With PET-OMat-S (machine-learned potential), we obtain for PbSi2 (P3m1) an elastic constant C44 of 25.89 GPa.
With HSEsol, we obtain for a two-dimensional (2D) nanosheet of CrI3 an ionization potential of 6.55 eV.
With GGA-PBE, we obtain for Li2GaAlO4 (P2/m) (at 7.5 GPa) a density of 4.372 g/cm³, a mean distance to the nearest neighbour of 1.975 Å and a mean distance from the Li site to its 2 nearest neighbours of 2.091 Å.
With PET-OMAD-S (machine-learned potential), we obtain for Ta3VO10 (#6) (P = 6 GPa) a volume of 12.5 Å³ per atom.
With GFN1-xTB (tight binding), we obtain for GeC5 (#156) a mean electron mass of 0.90 electron masses.
With RPBE, we obtain for Pb2ZrRuO6 (#225) a volume of 13.8 Å³ per atom.
Calculations on SrPbHf2O6 (Amm2) with HSE06@PBE yield a calculated band gap of 4.64 eV.
With GFN1-xTB (tight binding), we obtain for SnSi5 (#156) ([0001], [11-20] shear strain component = +2.4%) (remark: without LO-TO splitting) a top optical phonon of 467 cm⁻¹.